the transition state of the gas-phase reaction Hf(CH3)2Cp2 + Si(OH)3(Si(OH)3) → Hf(Si(OH)3)(CH3)2Cp + Si(OH)3(cyclo[CHCHCHCHCH]), singlet path; second reactant: a molecular model of an oxygen vacancy, which is an Si-Si bond; surface modeled: silica / ωB97X-D3(BJ) (remark: another of the model's groups binds in the highest saddle, which may lie too low) / Mayer bond order of the additional C–H bond between the two reactants 0.13 / Hirshfeld fragment charge (first reactant) 0.02 e